Q: What does G0W0@ωB97X-D3(BJ)//ωB97X-D3(BJ) give for gaseous ZnH(NEt2) (name: (diethylamido)hydridozinc) (remark: not checked against measurements)?
A: The binding energy of occupied level 14 (counted from the highest, with levels of like energy grouped) is 16.9 eV, the binding energy of occupied level 15 (counted from the highest, with levels of like energy grouped) is 19.4 eV, the binding energy of occupied level 16 (counted from the highest, with levels of like energy grouped) is 20.2 eV, the binding energy of occupied level 17 (counted from the highest, with levels of like energy grouped) is 22.9 eV, the binding energy of occupied level 18 (counted from the highest, with levels of like energy grouped) is 24.5 eV and the binding energy of occupied level 19 (counted from the highest, with levels of like energy grouped) is 27.1 eV.

Q: What does G0W0@ωB97X-D3(BJ)//ωB97X-D3(BJ) give for gaseous GaCl2(NMe2) (name: dichloro(dimethylamido)gallium) (remark: not checked against measurements)?
A: The binding energy of occupied level 14 (counted from the highest, with levels of like energy grouped) is 23.3 eV, the binding energy of occupied level 15 (counted from the highest, with levels of like energy grouped) is 24.6 eV, the binding energy of occupied level 16 (counted from the highest, with levels of like energy grouped) is 25.1 eV, the binding energy of occupied level 17 (counted from the highest, with levels of like energy grouped) is 27.0 eV, the binding energy of occupied level 18 (counted from the highest, with levels of like energy grouped) is 27.3 eV and the binding energy of occupied level 19 (counted from the highest, with levels of like energy grouped) is 27.4 eV.

Q: What does G0W0@ωB97X-D3(BJ)//ωB97X-D3(BJ) give for gaseous Zn(OH)(Me-amd) (name: (N,N'-dimethylacetamidinato)(hydroxo)zinc) (remark: not checked against measurements)?
A: The binding energy of occupied level 14 (counted from the highest, with levels of like energy grouped) is 15.8 eV, the binding energy of occupied level 15 (counted from the highest, with levels of like energy grouped) is 16.2 eV, the binding energy of occupied level 16 (counted from the highest, with levels of like energy grouped) is 16.3 eV, the binding energy of occupied level 17 (counted from the highest, with levels of like energy grouped) is 16.4 eV, the binding energy of occupied level 18 (counted from the highest, with levels of like energy grouped) is 17.0 eV and the binding energy of occupied level 19 (counted from the highest, with levels of like energy grouped) is 17.5 eV.

Q: What does G0W0@ωB97X-D3(BJ)//ωB97X-D3(BJ) give for gaseous ZnMe(nPr) (name: methyl(propyl)zinc) (remark: not checked against measurements)?
A: The binding energy of occupied level 14 (counted from the highest, with levels of like energy grouped) is 21.7 eV and the binding energy of occupied level 15 (counted from the highest, with levels of like energy grouped) is 24.6 eV.